Simulation summary

We ran r²SCAN+rVV10 on Ba3SiI2(103) surface (space group Fddd) and found that its surface energy is 0.4 J/m2.
When YCo2B2(001) surface (space group I4/mmm) (spin polarisation off) is calculated with r2SCAN, the surface energy is 2.0 J/m2.
When PbNdO(101) surface (space group P4/nmm) is calculated with r²SCAN+rVV10, the surface energy is 0.9 J/m2.
When SiAs4Se8(102) surface (space group P-4) is calculated with r²SCAN+rVV10, the surface energy is 0.3 J/m2.
When Ho4InS2(023) surface (space group Cmcm) is calculated with r²SCAN+rVV10, the surface energy is 1.2 J/m2.
We ran r2SCAN on Sb3AsTe3(0001) surface (space group R-3m) and found that its surface energy is 0.0 J/m2.
We ran r²SCAN+rVV10 on zinc-blende CdTe(211) surface (space group F-43m) and found that its surface energy is 0.5 J/m2.
We ran r2SCAN on Nb6Sn5(001) surface (space group Immm) and found that its surface energy is 1.6 J/m2.
When chalcopyrite-type ZnSiP2(102) surface is calculated with r2SCAN, the surface energy is 1.0 J/m2.
We ran r2SCAN on ordered In0.25Al0.75N(11-1) surface (space group Cm) and found that its surface energy is 1.9 J/m2.
We ran r2SCAN on CuHg2AlS4(110) surface (space group I-4) and found that its surface energy is 0.5 J/m2.
We ran r²SCAN+rVV10 on Bi8S3(01-15) surface (space group R-3m) and found that its surface energy is 0.5 J/m2.
In experiments on Fe (Im-3m), the mean surface energy is 1.95 J/m² (in ultra high vacuum or helium). When α-Fe(111) surface is calculated with r2SCAN, the surface energy is 2.8 J/m2.
When Ag3F8(010) surface (space group P2_1/c) is calculated with r2SCAN, the surface energy is 0.3 J/m2.
When the (110) surface of NH4HCO2 (space group Pc) is calculated with r²SCAN+rVV10, the surface energy is 0.3 J/m2.
We ran r2SCAN on the (001) surface of GeSi2O6 (space group C2) and found that its surface energy is 0.6 J/m2.
We ran r2SCAN on CuAuSn(112) surface (space group I4/mmm) and found that its surface energy is 0.8 J/m2.
We ran r2SCAN on the (100) surface of Ti3CO (space group C2/c) and found that its surface energy is 2.0 J/m2.
We ran r2SCAN on Mn5Si3-type Nb5Si3(10-11) surface and found that its surface energy is 2.4 J/m2.
We ran r2SCAN on Cu3Au-type Ni3Pt(110) surface and found that its surface energy is 2.3 J/m2.
When SbF3(100) surface (space group Ama2) is calculated with r²SCAN+rVV10, the surface energy is 0.3 J/m2.
We ran r2SCAN on Ni4Pt5(310) surface (space group C2/m) and found that its surface energy is 1.7 J/m2.
We ran r2SCAN on Pb2O3(10-1) surface (space group P2_1/c) and found that its surface energy is 0.5 J/m2.
We ran r2SCAN on MnFe4Ga(021) surface (space group P-1) and found that its surface energy is 2.0 J/m2.